Calculated properties

Crystal & Method & Remark & Interface separation energy [J m⁻²] \\
\hline
TaS$_{2}$(0001)/CaMoO$_{4}$(101) junction & r2SCAN+rVV10 & this method failed a lab check: work of separation & 0.343 \\